Computed values

At the r2SCAN molecular dynamics level, the recoil ejection of Cu from the surface of initially bare Cu(111), then modified (added H: 9.1 per nm²) (kick along the outward normal to the Cu atom, which has 9 Cu-Cu and 2 Cu-H bonds to the surface and lies 0.93 Å below the highest atom, 0.66 nm² cell at 0 K) (remark: not checked against measurements) shows an est. post-escape outward K.E. of Cu (recoil energy 5.27 eV) of 0.05 eV, an est. post-escape outward K.E. of Cu (recoil energy 5.56 eV) of 0.29 eV, an est. post-escape outward K.E. of Cu (recoil energy 5.925 eV) of 0.57 eV and an outward translational energy of desorbed CuH (estimated, 7.286 eV recoil) of 1.77 eV.